Simulation summary

Compound	Space group	System	Method	Energy above rivals once filled with Li [meV per atom]
ferric arsenate (FeAsO4)	Cmcm, No. 63	element: Li	the filling of voids (r2SCAN+U), in part estimated by learned potentials	32